In the lab, CsF (Fm-3m) shows a band gap of 9.8 eV (rock salt, mostly low-temperature values). With PBE0, we obtain for B1 CsF a calculated energy gap of 7.94 eV.

With r²SCAN, we obtain for a (010)-oriented surface of Sn8AuPd (C222, No. 21) (d_slab = 17.7 Å) a calculated energy gap of 0.00 eV.

Calculations on HfZrSe2Te2 (P2/m) with r²SCAN yield a calculated energy gap of 0.00 eV.

With r²SCAN, we obtain for a (010)-oriented surface of Ta3B4 (Immm, No. 71) (d_slab = 8.2 Å) a calculated energy gap of 0.00 eV.